Computed values

MnCo [Pmma] by r2SCAN-L => mean density of states in a window of roughly ±0.2 eV centred on E$_F$ 0.933 states/eV per atom, Fermi-surface average of v$_F$ 2.867 10⁵ m/s
Ho$_2$SbO$_2$ [I4/mmm] by mBEEF => mean density of states in a window of roughly ±0.2 eV centred on E$_F$ 1.194 states/eV per atom, spin polarization near the Fermi level -89.92 %, maximum spin magnetic moment on a single atom 3.792 μ_B
Cu$_3$Si$_2$ (0001) surface [R$\bar{3}$m], 9.8 Å thick layer by N12 => mean density of states in a window of roughly ±0.2 eV centred on E$_F$ 0.420 states/eV per atom
BaZn$_2$Sb$_2$ [P$\bar{3}$m1] by r2SCAN+D3(BJ)-ATM => mean density of states in a window of roughly ±0.2 eV centred on E$_F$ 0.032 states/eV per atom
Y$_3$NiIn$_5$, (10$\bar{1}$0)-oriented slab, thickness ≈ 13 Å, indices referred to the ordered cell by LDA => mean density of states in a window of roughly ±0.2 eV centred on E$_F$ 0.555 states/eV per atom
Y$_6$BiSe$_5$ (0 1 0) surface [C2/m], 18.4 Å thick layer by HISS => mean density of states in a window of roughly ±0.2 eV centred on E$_F$ 0.357 states/eV per atom
ScFeSi [I4/mmm] by HISS => mean density of states in a window of roughly ±0.2 eV centred on E$_F$ 0.162 states/eV per atom
WFe$_2$Al [P4/mmm] by HSEsol => mean density of states in a window of roughly ±0.2 eV centred on E$_F$ 0.463 states/eV per atom, Fermi-surface average of v$_F$ 4.018 10⁵ m/s
Y2Ga3Al3 [R-3m], (0001) surface, 9.3 Å film by r²SCAN (remark: doubtful) => mean density of states in a window of roughly ±0.2 eV centred on E$_F$ 0.594 states/eV per atom
CrRh$_2$ (0001) surface [P6$_3$/mmc], 6.4 Å thick layer by r2SCAN+rVV10 => mean density of states in a window of roughly ±0.2 eV centred on E$_F$ 0.659 states/eV per atom
NbNiSn (1 1 0) surface [F$\bar{4}$3m], 8.4 Å thick layer by LDA (remark: doubtful) => mean density of states in a window of roughly ±0.2 eV centred on E$_F$ 0.598 states/eV per atom
SbAs$_2$Se$_6$ (0 1 0) surface [C2/c], 10.4 Å thick layer by PBEsol => mean density of states in a window of roughly ±0.2 eV centred on E$_F$ 0.380 states/eV per atom